Simulation summary

DFT-r2SCAN gives Sc2Pt2SbAs [Pm, #6] a C11 of 213 GPa, a C12 of 82.1 GPa, a C13 of 81.6 GPa, a C22 of 205 GPa, a C23 of 90.1 GPa and a C33 of 205 GPa.

DFT-r2SCAN gives La3Zn2Si2 [Immm] a C44 of 34.4 GPa, a C55 of 40.6 GPa and a C66 of 53.6 GPa.